| crystal | symmetry | system | functional | remark | surface energy [J/m^2] |
|---|---|---|---|---|---|
| VNi₂Zn(110) slab | P4/mmm | film thickness 7.2 Å | DFT-r2SCAN | - | 2.42 |
| CoAs₂O₆(10-11) slab | P-31m | film thickness 9.1 Å | PBEsol+SOC | not the ground state; doubtful: it includes the strain energy of another functional's geometry | 0.95 |
| Pb3Sn2Se2Te3 | C2/m | (100) surface, 6.4 Å film | SevenNet-0 (machine-learned potential) | - | 0.25 |
| Pb5SSe2Te2 | I4mm | (010) surface, 9.3 Å film | PET-OMat-S (machine-learned potential) | - | 0.16 |
| CuAsSe₂(100) slab | Pna2₁ | film thickness 3.8 Å | DFT-PBEsol | - | 0.11 |
| V₂NiSi₂(001) slab | C2/m | film thickness 7.6 Å | DFT-PBEsol | - | 2.68 |
| Zr₂O(010) slab | Pnnm | film thickness 8.5 Å | MACE-MPA-0 (machine-learned potential) | doubtful | 1.96 |
| Ti₃V(110) slab | Cmcm | film thickness 10.8 Å | WC | doubtful: it includes the strain energy of another functional's geometry | 2.15 |